Calculations on MoO2Cl2 adsorbed on a full inhibitor layer of (diethylamino)trimethylsilane (bound by SiMe3(NEt2) → C4H10N* + SiC3H9*; 1.3 per nm²), less one molecule per cell, on bare Mo(110) slab (1.54 nm² cell) with rev-vdW-DF2//r2SCAN+rVV10 (remark: not checked against measurements) yield a molecular adsorption energy (negative if bound) of -4.34 eV.
With harmonic transition-state theory on rev-vdW-DF2, we obtain for RhCl(PF₃)₂(ads) → Rh(PF₃)₂(ads) + Cl(ads) on Rh(111) at a Cl precoverage of 6.4 nm⁻² (1.57 nm² cell) (remark: this method missed its lab check on clean surfaces' barriers; any barrier to entering the layer is left out; may be too fast, as any rise to the separated fragments isn't counted) a log10 of the reaction probability per collision from the gas (300 °C, if the layer doesn't block it) of 0.0.
With r2SCAN + one-dimensional multiphonon theory with HSE06 coupling, we obtain for Sn on In's site next to a vacancy of O in InGaZnO4 in P2/m (with its cations ordered, on the In site with 6 O neighbours at a mean 2.19 Å and the O site with 3 In + 1 Zn neighbours at a mean 2.12 Å, net spin 1 μB at charge +2 and 0 μB at charge +1) (remark: one charge is never the lowest (negative U); the pair isn't bound at some charges; from an extrapolated curve; such values missed their lab check badly, and real capture can be far faster) a direct multiphonon capture cross-section at 300 K (hole capture at charge +1) of 2.7e-19 cm².
Calculations on the first intermediate in the aqueous oxidation of the Si-Si bond of Si(OH)3-SiH3 (a cluster model of silicon) by H2O2 (2 further explicit waters, etchant at 1 mol/L, multistep oxidation; at this point: adduct) with ωB97M-V/SMD//B3LYP-D4 yield a Si-Si Wiberg bond order (bond to the leaving group) of 0.83, an intrinsic atomic orbital charge on the central Si of 1.53 e and an intrinsic atomic orbital charge on the leaving Si of 0.27 e.
With scalar-relativistic MP2, we obtain for an isolated pair of neutral Ar and Ge atoms (lowest electronic state found, relative to the separate atoms) (remark: not checked against measurements) an interaction energy (0.4 Å apart) of 2066.0 eV, an interaction energy (0.45 Å apart) of 1525.7 eV, an interaction energy (0.5 Å apart) of 1125.4 eV, an interaction energy (0.6 Å apart) of 608.3 eV, an interaction energy (0.7 Å apart) of 356.0 eV and an interaction energy (0.8 Å apart) of 224.5 eV.
Calculations on pyrrole adsorbed on bare C54-TiSi2(001) (coverage 0.64 per nm², intact) with r2SCAN+rVV10 (remark: the thin slab distorts; the surface is metastable, as it has a lower form) yield a net Bader charge on the adsorbate of -1.32 e and a work function change on adsorption of -0.34 eV.
Calculations on a free-standing (111) film of 5 cation layers cut from polar orthorhombic (Pca21) ZrO2 (polar axis c, at -3% biaxial strain, with 1 × (OH⁻ added on the positive face and H⁺ added on the negative face) per 43 Å² cell) with r2SCAN+rVV10 (remark: not checked against measurements) yield a change from the bulk in the spacing between cation layers 1 and 2 (counted from the polarization's positive face) of 0.0 %, a change from the bulk in the spacing between cation layers 2 and 3 (counted from the polarization's positive face) of -0.4 %, a change from the bulk in the spacing between cation layers 3 and 4 (counted from the polarization's positive face) of 0.2 % and a change from the bulk in the spacing between cation layers 4 and 5 (counted from the polarization's positive face) of -0.1 %.
With r2SCAN+rVV10, we obtain for α-In₂Se₃-like monolayer Ga₂S₃ (uniform polarization reversal at fixed lattice, starting with the fourfold metal below and sixfold above, s is the path length over all atoms) (remark: not checked against measurements) an electrostatic potential step at s = 2.01 Å (vacuum above minus below) of 0.00 V.
With rev-vdW-DF2, we obtain for CH₂C(O)CHC(CH₂)O on Ru(10-11) (remark: this method missed its lab check) a formation energy (against CH4(g), H2O(g) and H2(g)) of 3.24 eV.
Calculations on an O atom (bonded to 1 In, 1 Ga and 1 Zn at 1.81 to 2.25 Å) in amorphous In-Ga-Zn-O (In:Ga:Zn = 1:2:1) (defect-free, quenched sample 3) with LAK on r2SCAN geometries (remark: such values missed their lab check; a learned potential made the glass; the sign means little, as η is near 1) yield a quadrupole coupling C_Q of ¹⁷O of -3.95 MHz.
Calculations on the CsCl-type IrAl(110) / 7.9 O atoms per nm² / CsCl-type IrAl(110) junction (listed from the bottom up, close-packed rows parallel) with r2SCAN meta-GGA (remark: this method missed its lab check; an idealized interface; it has moments that may be an artifact; a lower structure may exist) yield a work of separation (at the weakest cut) of 2.81 J/m².
With CCSD(T)//PBE0-D3(BJ), we obtain for the gas-phase reaction TiF2(OH)2 → TiF2(OH) + OH (remark: not checked against measurements) a bond dissociation enthalpy at 298 K of 442.8 kJ/mol.